DFT results

DFT-HSE06 predicts that a nearest-neighbor Mn_Ga–Zn_Ga pair in gallium nitride (GaN) (charge +1, spin 1, about Cs symmetry, nucleus: Ga with 4 N at 1.92 to 2.02 Å, 3.19 Å from the atom with the most spin, mean of 2 alike) (remark: the isotropic part lacks core polarization) has a ⁶⁹Ga isotropic hyperfine coupling of 29.0 MHz and a ⁶⁹Ga anisotropic hyperfine parameter b (A∥ = a + 2b) of 1.95 MHz.